Simulation summary

Compound & System & Functional & Remark & Harmonic wavenumber of the guest with the glass held still (highest mode) [cm-1] & Harmonic wavenumber of the guest with the glass held still (2nd highest mode) [cm-1] & Harmonic wavenumber of the guest with the glass held still (3rd highest mode) [cm-1] & Harmonic wavenumber of the guest with the glass held still (4th highest mode) [cm-1] & Harmonic wavenumber of the guest with the glass held still (5th highest mode) [cm-1] & Harmonic wavenumber of the guest with the glass held still (6th highest mode) [cm-1] \\
\hline
organosilicate glass (SiCOH) in porous form (methyl:Si = 2:3, cell formula Si$_{27}$C$_{18}$O$_{45}$H$_{54}$) & one H2O molecule, transition-state geometry, bottleneck of one simulation cell, centered 1.65 Å from the nearest atom of the unperturbed host, shortest guest–host contact 2.36 Å (H···H) & r2SCAN+rVV10 & the glass is a bond-switching model; a lower path may be missing & 3860 & 3750 & 1620 & 310 & 240 & 210 \\
low-density non-crystalline SiO$_{2}$ & one CO2 molecule, at the saddle point of the hop through one cell's limiting aperture, a ring window of 9 Si and 9 O atoms, centered 2.34 Å from the closest atom of the undeformed glass, nearest contact C–O 2.56 Å & r2SCAN+rVV10 & the glass is a bond-switching model & 2410 & 1350 & 640 & 630 & 270 & 170 \\